{"compound": "tetragonal intermetallic Ta3Nb4", "space_group": "No. 139", "method": "PET-OMat-S (machine-learned potential)", "polycrystalline shear modulus in the Voigt-Reuss-Hill approximation [GPa]": 14.22, "polycrystalline Young's modulus (Hill) [GPa]": 41.54, "elastic constant C11 [GPa]": 224.7, "elastic constant C12 [GPa]": 151.2, "elastic constant C13 [GPa]": 151.2, "elastic constant C33 [GPa]": 224.5}
{"compound": "rhombohedral Ga5Al2As4Sb3", "space_group": "No. 160", "method": "SevenNet-0 (machine-learned potential)", "polycrystalline shear modulus in the Voigt-Reuss-Hill approximation [GPa]": 19.58, "polycrystalline Young's modulus (Hill) [GPa]": 51.77, "elastic constant C11 [GPa]": 77.20, "elastic constant C12 [GPa]": 35.58, "elastic constant C13 [GPa]": 31.92, "elastic constant C33 [GPa]": 83.43}
{"compound": "hexagonal intermetallic NbCo5", "space_group": "No. 189", "method": "PET-OMat-S (machine-learned potential)", "polycrystalline shear modulus in the Voigt-Reuss-Hill approximation [GPa]": 80.37, "polycrystalline Young's modulus (Hill) [GPa]": 209.3, "elastic constant C11 [GPa]": 285.8, "elastic constant C12 [GPa]": 143.6, "elastic constant C13 [GPa]": 103.2, "elastic constant C33 [GPa]": 317.2}
{"compound": "Ca2MgPAs", "space_group": "Cmc21", "method": "PET-OMAD-S (machine-learned potential)", "polycrystalline shear modulus in the Voigt-Reuss-Hill approximation [GPa]": 30.86, "polycrystalline Young's modulus (Hill) [GPa]": 76.08, "Poisson's ratio (Voigt–Reuss–Hill average)": 0.233, "polycrystalline longitudinal sound velocity [km/s]": 5.506, "isotropic aggregate VS [km/s]": 3.250, "elastic Debye temperature θD [K]": 372.1}
{"compound": "trigonal lithium lanthanum telluride (LiLaTe2)", "space_group": "No. 156", "method": "PET-OMat-S (machine-learned potential)", "polycrystalline shear modulus in the Voigt-Reuss-Hill approximation [GPa]": 8.07, "polycrystalline Young's modulus (Hill) [GPa]": 21.87, "elastic constant C11 [GPa]": 48.82, "elastic constant C12 [GPa]": 14.06, "elastic constant C13 [GPa]": 15.98, "elastic constant C33 [GPa]": 36.95}
{"compound": "monoclinic ordered In0.75Ga0.25P0.5Sb0.5", "space_group": "No. 12", "method": "PET-OMat-S (machine-learned potential)", "polycrystalline shear modulus in the Voigt-Reuss-Hill approximation [GPa]": 21.52, "polycrystalline Young's modulus (Hill) [GPa]": 56.82, "Poisson's ratio (Voigt–Reuss–Hill average)": 0.320, "polycrystalline longitudinal sound velocity [km/s]": 3.600, "isotropic aggregate VS [km/s]": 1.853, "elastic Debye temperature θD [K]": 214.7}
{"compound": "BaNiBiO6", "space_group": "P312", "method": "MACE-MPA-0 (machine-learned potential)", "polycrystalline shear modulus in the Voigt-Reuss-Hill approximation [GPa]": 30.81, "polycrystalline Young's modulus (Hill) [GPa]": 82.00, "elastic constant C11 [GPa]": 149.2, "elastic constant C12 [GPa]": 79.49, "elastic constant C13 [GPa]": 51.18, "elastic constant C33 [GPa]": 96.05}
{"compound": "hexagonal Nb3W3Ge2Si", "space_group": "No. 189", "method": "MACE-MPA-0 (machine-learned potential)", "polycrystalline shear modulus in the Voigt-Reuss-Hill approximation [GPa]": 89.12, "polycrystalline Young's modulus (Hill) [GPa]": 236.8, "elastic constant C11 [GPa]": 355.6, "elastic constant C12 [GPa]": 171.9, "elastic constant C13 [GPa]": 176.6, "elastic constant C33 [GPa]": 313.5}
{"compound": "monoclinic manganese vanadium cobalt silicide (MnVCo6Si4)", "space_group": "No. 12", "method": "SevenNet-0 (machine-learned potential)", "remark": "doubtful: it relaxed to a cell whose proportions differ from the given one's by over 8%", "polycrystalline shear modulus in the Voigt-Reuss-Hill approximation [GPa]": 83.00, "polycrystalline Young's modulus (Hill) [GPa]": 224.1, "Poisson's ratio (Voigt–Reuss–Hill average)": 0.350, "polycrystalline longitudinal sound velocity [km/s]": 7.050, "isotropic aggregate VS [km/s]": 3.389, "elastic Debye temperature θD [K]": 510.9}
{"compound": "Cd2AlAsN4", "space_group": "Pmn21", "method": "PET-OMat-S (machine-learned potential)", "polycrystalline shear modulus in the Voigt-Reuss-Hill approximation [GPa]": 61.80, "polycrystalline Young's modulus (Hill) [GPa]": 161.2, "maximum phonon frequency at Γ (simulation cell) [1/cm]": 785.5, "Poisson's ratio (Voigt–Reuss–Hill average)": 0.304, "polycrystalline longitudinal sound velocity [km/s]": 6.078, "isotropic aggregate VS [km/s]": 3.225}
{"compound": "tetragonal ordered CdS0.5Se0.25Te0.25", "space_group": "No. 82", "method": "Stillinger-Weber (force field)", "polycrystalline shear modulus in the Voigt-Reuss-Hill approximation [GPa]": 31.74, "polycrystalline Young's modulus (Hill) [GPa]": 79.64, "elastic constant C11 [GPa]": 89.00, "elastic constant C12 [GPa]": 36.70, "elastic constant C13 [GPa]": 36.83, "elastic constant C33 [GPa]": 87.78}
{"compound": "tetragonal intermetallic MgPt2Al", "space_group": "No. 139", "method": "PET-OMat-S (machine-learned potential)", "polycrystalline shear modulus in the Voigt-Reuss-Hill approximation [GPa]": 57.93, "polycrystalline Young's modulus (Hill) [GPa]": 154.7, "elastic constant C11 [GPa]": 203.8, "elastic constant C12 [GPa]": 128.1, "elastic constant C13 [GPa]": 135.2, "elastic constant C33 [GPa]": 204.5}
{"compound": "monoclinic ordered Ba0.5Sr1.5MgSbAs", "space_group": "No. 8", "method": "MACE-MPA-0 (machine-learned potential)", "polycrystalline shear modulus in the Voigt-Reuss-Hill approximation [GPa]": 18.61, "polycrystalline Young's modulus (Hill) [GPa]": 47.05, "maximum phonon frequency at Γ (simulation cell) [1/cm]": 226.2, "formation energy referenced to the Cm phases of BaSr3Mg2Sb4 and BaSr3Mg2As4 [meV atom⁻¹]": -4.450, "Poisson's ratio (Voigt–Reuss–Hill average)": 0.264, "polycrystalline longitudinal sound velocity [km/s]": 3.688}
{"compound": "Be4Se3O", "space_group": "P-43m", "method": "PET-OMat-S (machine-learned potential)", "polycrystalline shear modulus in the Voigt-Reuss-Hill approximation [GPa]": 67.30, "polycrystalline Young's modulus (Hill) [GPa]": 163.3, "maximum phonon frequency at Γ (simulation cell) [1/cm]": 636.1, "formation energy referenced to the F-43m phases of BeSe and BeO [meV atom⁻¹]": 261.6, "Poisson's ratio (Voigt–Reuss–Hill average)": 0.213, "polycrystalline longitudinal sound velocity [km/s]": 6.638}
{"compound": "orthorhombic intermetallic YAuAg", "space_group": "No. 63", "method": "PET-OMat-S (machine-learned potential)", "polycrystalline shear modulus in the Voigt-Reuss-Hill approximation [GPa]": 25.30, "polycrystalline Young's modulus (Hill) [GPa]": 68.85, "Poisson's ratio (Voigt–Reuss–Hill average)": 0.361, "polycrystalline longitudinal sound velocity [km/s]": 3.411, "isotropic aggregate VS [km/s]": 1.593, "elastic Debye temperature θD [K]": 191.0}
{"compound": "RbAlO2", "space_group": "I-42d", "method": "MACE-MPA-0 (machine-learned potential)", "polycrystalline shear modulus in the Voigt-Reuss-Hill approximation [GPa]": 30.04, "polycrystalline Young's modulus (Hill) [GPa]": 78.77, "elastic constant C11 [GPa]": 147.8, "elastic constant C12 [GPa]": 17.32, "elastic constant C13 [GPa]": 54.28, "elastic constant C33 [GPa]": 84.12}
{"compound": "orthorhombic tin lead silicide (Sn2Pb3Si3)", "space_group": "No. 35", "method": "PET-MAD-S 1.6 (machine-learned potential)", "polycrystalline shear modulus in the Voigt-Reuss-Hill approximation [GPa]": 19.66, "polycrystalline Young's modulus (Hill) [GPa]": 51.81, "Poisson's ratio (Voigt–Reuss–Hill average)": 0.318, "polycrystalline longitudinal sound velocity [km/s]": 3.417, "isotropic aggregate VS [km/s]": 1.766, "elastic Debye temperature θD [K]": 187.2}
{"compound": "rhombohedral CdInSbSe", "space_group": "No. 160", "method": "r²SCAN", "polycrystalline shear modulus in the Voigt-Reuss-Hill approximation [GPa]": 19.36, "polycrystalline Young's modulus (Hill) [GPa]": 50.93, "elastic constant C11 [GPa]": 76.84, "elastic constant C12 [GPa]": 32.35, "elastic constant C13 [GPa]": 28.50, "elastic constant C33 [GPa]": 81.45}
{"compound": "monoclinic SrCd2PbTeSe3", "space_group": "No. 6", "method": "PET-OMAD-S (machine-learned potential)", "polycrystalline shear modulus in the Voigt-Reuss-Hill approximation [GPa]": 13.71, "polycrystalline Young's modulus (Hill) [GPa]": 36.87, "Poisson's ratio (Voigt–Reuss–Hill average)": 0.345, "polycrystalline longitudinal sound velocity [km/s]": 3.118, "isotropic aggregate VS [km/s]": 1.518, "elastic Debye temperature θD [K]": 161.9}
{"compound": "hexagonal potassium indium oxide (KInO2)", "space_group": "No. 194", "method": "GGA-PBEsol", "polycrystalline shear modulus in the Voigt-Reuss-Hill approximation [GPa]": 49.94, "polycrystalline Young's modulus (Hill) [GPa]": 127.7, "elastic constant C11 [GPa]": 187.6, "elastic constant C12 [GPa]": 74.61, "elastic constant C13 [GPa]": 45.73}
{"compound": "tetragonal intermetallic TaPd6Al", "space_group": "No. 123", "method": "PET-OMat-S (machine-learned potential)", "polycrystalline shear modulus in the Voigt-Reuss-Hill approximation [GPa]": 80.77, "polycrystalline Young's modulus (Hill) [GPa]": 209.2, "elastic constant C11 [GPa]": 260.0, "elastic constant C12 [GPa]": 125.1, "elastic constant C13 [GPa]": 131.1, "elastic constant C33 [GPa]": 239.1}
{"compound": "triclinic RbAuSe2O8", "space_group": "No. 2", "method": "SevenNet-0 (machine-learned potential)", "polycrystalline shear modulus in the Voigt-Reuss-Hill approximation [GPa]": 4.77, "polycrystalline Young's modulus (Hill) [GPa]": 12.37, "maximum phonon frequency at Γ (simulation cell) [1/cm]": 890.9, "Poisson's ratio (Voigt–Reuss–Hill average)": 0.296, "polycrystalline longitudinal sound velocity [km/s]": 1.940, "isotropic aggregate VS [km/s]": 1.044}
{"compound": "orthorhombic magnesium nickel oxide (MgNiO2)", "space_group": "No. 47", "method": "PET-OMat-S (machine-learned potential)", "polycrystalline shear modulus in the Voigt-Reuss-Hill approximation [GPa]": 94.63, "polycrystalline Young's modulus (Hill) [GPa]": 237.2, "Poisson's ratio (Voigt–Reuss–Hill average)": 0.254, "polycrystalline longitudinal sound velocity [km/s]": 7.562, "isotropic aggregate VS [km/s]": 4.345, "elastic Debye temperature θD [K]": 677.8}
{"compound": "rhombohedral magnesium lead sulfide (Mg2Pb3S5)", "space_group": "No. 166", "method": "MACE-MPA-0 (machine-learned potential)", "polycrystalline shear modulus in the Voigt-Reuss-Hill approximation [GPa]": 26.94, "polycrystalline Young's modulus (Hill) [GPa]": 69.70, "elastic constant C11 [GPa]": 82.42, "elastic constant C12 [GPa]": 38.76, "elastic constant C13 [GPa]": 42.76, "elastic constant C33 [GPa]": 95.43}